[r2SCAN meta-GGA] Sn2MnLu6 [No. 189]: density = 9.51 g/cm³, energy above competing phases = 20 meV/atom, cohesive energy = 4.41 eV/atom, states at Fermi level = 0.54 per eV per atom
[r2SCAN meta-GGA] Tl2CsF7 [No. 139]: density = 7.10 g/cm³, energy above competing phases = 106 meV/atom, cohesive energy = 3.23 eV/atom
[r2SCAN meta-GGA] BiCaK [No. 62]: density = 4.20 g/cm³, energy above competing phases = -64 meV/atom, cohesive energy = 2.62 eV/atom
[r2SCAN meta-GGA] LiMgAlF6 [P321]: density = 3.19 g/cm³, energy above competing phases = -12 meV/atom, cohesive energy = 5.08 eV/atom
[r2SCAN meta-GGA] BeSiO3 [No. 91]: density = 2.42 g/cm³, energy above competing phases = 122 meV/atom, cohesive energy = 6.29 eV/atom
[DFT (PBE)] CaC2-type LaC2: density = 5.27 g/cm³, energy above competing phases = -6 meV/atom, cohesive energy = 6.81 eV/atom, states at Fermi level = 0.35 per eV per atom; vs experiment: density 5.32 g/cm³ (CaC2 type)
[r2SCAN meta-GGA] Pb2TlF5 [No. 140]: density = 7.92 g/cm³, energy above competing phases = 89 meV/atom, cohesive energy = 3.81 eV/atom
[r2SCAN meta-GGA] Fe6Sr5O8N4 [No. 5]: density = 4.42 g/cm³, cohesive energy = 5.07 eV/atom
[r2SCAN meta-GGA] MnFeBO4 [Pnma]: density = 4.67 g/cm³, energy above competing phases = 36 meV/atom, cohesive energy = 5.71 eV/atom
[r2SCAN meta-GGA] RhNiLaNaO6 [No. 8]: density = 6.14 g/cm³, energy above competing phases = 102 meV/atom, cohesive energy = 4.93 eV/atom
[r2SCAN+rVV10] Cm3O3(BO3) [No. 12]: density = 10.18 g/cm³, energy above competing phases = 0 meV/atom, cohesive energy = 6.97 eV/atom
[r2SCAN+U+rVV10] FeMnCa2O5 [No. 62]: density = 4.11 g/cm³, energy above competing phases = 9 meV/atom